First-principles data

r²SCAN gives Zn5Te4Se in C2 a cell volume per atom of 27.3 Å³/atom.

r²SCAN predicts that La5Si2IF in C2/c has a cell volume per atom of 28.8 Å³/atom.

HSE predicts that RaMo6O12 in I4/m has a cell volume per atom of 12.1 Å³/atom.

r²SCAN predicts that MnCu4Sn in F-43m has a cell volume per atom of 13.8 Å³/atom.

r²SCAN gives ScTi5N4 in C2/m a cell volume per atom of 11.7 Å³/atom.

r²SCAN gives MnAl in C2/m a cell volume per atom of 14.0 Å³/atom.

r²SCAN gives Cr2Ti6N8Te in Cmmm a cell volume per atom of 12.1 Å³/atom.

r2SCAN+rVV10 predicts that Tl3NbS4 in I-43m has a cell volume per atom of 27.8 Å³/atom.